First-principles data

Calculations on ScInAl2O6 in P-3m1 with DFT-PBEsol yield a static permittivity of 13.3. With DFT-PBEsol, we obtain for Cs2PbF6 in #225 a static permittivity of 8.2. With DFT-PBEsol, we obtain for Sr2SiCN4 in C2/m (-0.8% biaxial strain in the (001) plane) a static permittivity of 8.6. With DFT-PBEsol, we obtain for Li4UO5 in I4/m (+0.75% biaxial strain in the (001) plane) a static permittivity of 16.6. With DFT-PBEsol, we obtain for RbPtO6I in #149 a static permittivity of 7.2. With DFT-PBEsol, we obtain for niningerite (magnesium sulfide) a static permittivity of 14.6. Experimentally, it has a static permittivity of 11 (rock salt). With DFT-PBEsol, we obtain for zirconium silicate in #65 a static permittivity of 27.9. Measurements on ZrSiO4 (phase not stated) find a static permittivity of 12.6 (at 1 MHz). Calculations on GaLuO3 in R3m with DFT-PBEsol yield a static permittivity of 51.5.